Calculated properties

PtPdCo6Si4 in Pm; DFT (r2SCAN); heat of formation -0.37 eV atom⁻¹
Ge₄Se₃Te in R3m; DFT-PBEsol; volume per atom 26.2 Å³/atom